Within r2SCAN+rVV10, the reaction O-[C5H15N2Si]* + Hf(NMe2)4 → O-Hf(NMe2)3* + [C5H15N2Si]NMe2 (Hf(NMe2)4 = tetrakis(dimethylamido)hafnium) at a full inhibitor layer of tris(dimethylamino)(methyl)silane (bound by SiMe(NMe2)3 + H* → SiC5H15N2* + C2H7N; 1.4 per nm²) on a-SiO2 slab with 4.1 surface OH per nm² (1.45 nm² cell) (remark: not checked against measurements; from a constrained structure, not a true saddle; one patch of a glass that a learned potential made; the slab has a lower form; the true top may be higher) is found to have a transition-state energy relative to the separated reactants of 0.48 eV and an activation barrier relative to the adsorbed state of 1.43 eV.